Calculated properties

| Compound | Symmetry | Method | Volume [Å³/atom] |
|---|---|---|---|
| Pb4SO3 | P-43m, #215 | revTPSS | 24.5 |